Computed values

monoclinic Mg4SbPN6 (Cm); rVV10 (remark: doubtful: it includes the strain energy of another functional's geometry); E_form: -0.74 eV per atom
tetragonal NaKSe (P4/nmm); rMS-RPBEl; E_form: -0.89 eV per atom
monoclinic LaY5Cl6 (Cm); rVV10; E_form: -1.62 eV per atom
YInSi2O7 (C2); DFT-LDA; E_form: -3.05 eV per atom